Calculated properties

rev-vdW-DF2 gives an ordered monolayer of the amine C8H19N (R-NH2 → RNH2*, R = octyl) on adsorbate-free Cu2O(111) (Γ = 3.23 molecules nm⁻², 1/cell) (remark: this kind of calculation missed its lab check; a non-stoichiometric surface may be more stable; includes a rearrangement of the surface) a monolayer thickness (top atom of the uncoated surface to top atom of the molecules, excluding H) of 7.1 angstrom.
r²SCAN+rVV10 gives gallium-doped Hf0.5Zr0.5O2 in the polar Pca2_1 phase, Ga on 6.25% of cation sites with compensating V_O on 1.56% of O sites ((001) film under +1% biaxial strain, one quasirandom Hf15Zr15Ga2O63 supercell, lowest of the unconstrained polarization-reversal paths found, 32 f.u. reversed) a volume per cation at the transition state of 34.03 Å^3 and a calculated band gap Eg (at the transition state) of 3.88 eV.
DLPNO-CCSD(T)/CBS//B3LYP-D4 plus ωB97M-V/SMD solvation predicts that Si–N scission by HF2⁻(aq) in SiH2(NH2)-NHSiH3 (H-rich nitride/polysilazane cluster model) (3 added explicit waters, c(etchant) = 1 mol/L, along the associative path) (remark: this method missed its lab check; probably overstates the barrier, as another protonated group would leave first; ωB97M-V's Si-N barriers are far below those from measured etch rates) has a ΔG‡ at 25 °C (maximum rise in G from the reactants or any prior minimum) of 46.9 kJ mol⁻¹ and a log10 of the pseudo-first-order Eyring rate constant per bond in s⁻¹ at 25 °C and 1 mol/L etchant of 4.6.
scalar-relativistic r²SCAN gives a neutral Se atom interacting with a neutral I atom in vacuum (lowest-energy electronic solution found, vs. two non-interacting atoms) (remark: not checked against measurements) an interaction energy at a separation of 1.3 Å of 64.63 eV, an interaction energy at a separation of 1.4 Å of 43.10 eV, an interaction energy at a separation of 1.5 Å of 28.12 eV, an interaction energy at a separation of 1.6 Å of 17.72 eV, an interaction energy at a separation of 1.8 Å of 5.716 eV and an interaction energy at a separation of 2 Å of 0.360 eV.